First-principles data

We ran r²SCAN, harmonic on LuTa3O9 (P21/m) and found that its minimum optical phonon frequency at q = 0 (r2SCAN, imaginary given as negative) is -27 cm-1, its largest vibrational wavenumber at the Brillouin-zone centre (r2SCAN, LO shift omitted) is 960 cm-1, its lowest cell-doubling phonon frequency (r2SCAN, negative if imaginary) is -28 cm-1, its largest imaginary phonon frequency (r2SCAN, given as negative, 0 if none) is -28 cm-1 and its highest lattice vibrational frequency from the r2SCAN meta-GGA is 965 cm-1.

We ran r²SCAN, harmonic on Ta$_4$SiC$_2$ (Cmcm) (element: Ta) and found that its minimum optical phonon frequency at q = 0 (r2SCAN, imaginary given as negative) is 55 cm-1, its largest vibrational wavenumber at the Brillouin-zone centre (r2SCAN, LO shift omitted) is 698 cm-1, its lowest cell-doubling phonon frequency (r2SCAN, negative if imaginary) is 38 cm-1, its largest imaginary phonon frequency (r2SCAN, given as negative, 0 if none) is 0 cm-1, its highest lattice vibrational frequency from the r2SCAN meta-GGA is 698 cm-1 and its phonon DOS centroid (r2SCAN) is 310 cm-1.